compound, functional, remark, "d_min(Zn–W), adsorbate Zn to surface W [angstrom]", "d_min(Br–W), adsorbate Br to surface W [angstrom]", r(Zn–Br) within the adsorbate [angstrom]
ZnBr adsorbed on W(110), rev-vdW-DF2, "some starts fell apart, so it may be short-lived", 2.65, 2.69, 2.52